Computed values

Compound	Space group	experimental value	Theory	Result
SrSnS2	P4/mmm	-	r2SCAN	mass per unit volume 4.30 g/cm^3; cohesive energy Ec 4.17 eV/atom
SbB3O6	C2, no. 5	-	r2SCAN+rVV10	mass per unit volume 3.89 g/cm^3; formation energy with respect to competing phases -23 meV/atom; cohesive energy Ec 6.20 eV/atom
TaCoSb	F-43m, no. 216	-	r2SCAN	mass per unit volume 11.54 g/cm^3; formation energy with respect to competing phases 214 meV/atom; cohesive energy Ec 5.16 eV/atom; Fermi-level density of states 0.95 per eV per atom
NaSb	P21/c	density = 4.03 g/cm³ (monoclinic, calculated density)	r2SCAN	mass per unit volume 4.03 g/cm^3; formation energy with respect to competing phases -32 meV/atom; cohesive energy Ec 2.27 eV/atom
Rb3PtSb	Cmcm, no. 63	-	r2SCAN+rVV10	mass per unit volume 4.84 g/cm^3; cohesive energy Ec 2.61 eV/atom; Fermi-level density of states 0.128 per eV per atom
AgSc(SO4)2	C2/m, no. 12	-	r2SCAN+rVV10	mass per unit volume 3.64 g/cm^3; formation energy with respect to competing phases 10 meV/atom; cohesive energy Ec 4.93 eV/atom
AlTa2N3	P63/mmc, no. 194	-	r2SCAN	mass per unit volume 12.08 g/cm^3; formation energy with respect to competing phases 79 meV/atom; cohesive energy Ec 7.02 eV/atom; Fermi-level density of states 0.01 per eV per atom
K2CN2	C2/m, no. 12	-	r2SCAN	mass per unit volume 2.19 g/cm^3; formation energy with respect to competing phases -161 meV/atom; cohesive energy Ec 4.38 eV/atom
Zn3SiO5	R3m, no. 160	-	r2SCAN	mass per unit volume 4.46 g/cm^3; formation energy with respect to competing phases 152 meV/atom; cohesive energy Ec 4.56 eV/atom
CsCN	R3m, no. 160	CsCN (cubic, Pm-3m): density = 3.34 g/cm³ (298 K)	r2SCAN+rVV10	mass per unit volume 3.62 g/cm^3; formation energy with respect to competing phases 100 meV/atom; cohesive energy Ec 4.85 eV/atom
Li2IrF	R-3m, no. 166	-	r2SCAN	mass per unit volume 8.48 g/cm^3; Fermi-level density of states 0.33 per eV per atom
LiAgB2	R3m	-	PBEsol	mass per unit volume 5.14 g/cm^3; Fermi-level density of states 0.24 per eV per atom
LiHCl2	P-421m, no. 113	-	r2SCAN	mass per unit volume 1.71 g/cm^3; cohesive energy Ec 2.92 eV/atom
Cs2SrHfO4	C2221, no. 20	-	r2SCAN	mass per unit volume 5.00 g/cm^3; cohesive energy Ec 5.31 eV/atom
BaY2S4	Pnma, no. 62	density = 4.03 g/cm³ (CaFe2O4 type, X-ray density)	r2SCAN	mass per unit volume 4.07 g/cm^3; formation energy with respect to competing phases -74 meV/atom; cohesive energy Ec 5.64 eV/atom
KBO2	R-3c	density = 2.3 g/cm³ (298 K)	r2SCAN	mass per unit volume 2.40 g/cm^3; formation energy with respect to competing phases -49 meV/atom; cohesive energy Ec 5.65 eV/atom
SrCu2O4	Fmmm, no. 69	-	r2SCAN	mass per unit volume 4.75 g/cm^3; formation energy with respect to competing phases 24 meV/atom; cohesive energy Ec 4.44 eV/atom
MnPd2Cu	Fm-3m, no. 225	-	r2SCAN	mass per unit volume 9.79 g/cm^3; formation energy with respect to competing phases 14 meV/atom; cohesive energy Ec 4.18 eV/atom; Fermi-level density of states 0.20 per eV per atom
Lu3In3SnTe7	R3, no. 146	-	r2SCAN+rVV10	mass per unit volume 6.99 g/cm^3; formation energy with respect to competing phases 86 meV/atom; cohesive energy Ec 3.95 eV/atom
SnClF	Pnma, no. 62	-	r2SCAN+rVV10	mass per unit volume 4.16 g/cm^3; formation energy with respect to competing phases 28 meV/atom; cohesive energy Ec 3.72 eV/atom
Nb2CS2	R-3m, no. 166	-	r2SCAN	mass per unit volume 5.24 g/cm^3; formation energy with respect to competing phases 36 meV/atom; cohesive energy Ec 6.31 eV/atom; Fermi-level density of states 0.31 per eV per atom
β-TlInS2	-	-	r2SCAN+rVV10	mass per unit volume 5.90 g/cm^3; formation energy with respect to competing phases 35 meV/atom; cohesive energy Ec 3.47 eV/atom
CsBrF2	C2/m, no. 12	-	r2SCAN+rVV10	mass per unit volume 4.58 g/cm^3; cohesive energy Ec 2.95 eV/atom
InSbO4	P2/c, no. 13	InSbO4 (monoclinic): density = 6.89 g/cm³	r2SCAN	mass per unit volume 6.89 g/cm^3; cohesive energy Ec 4.43 eV/atom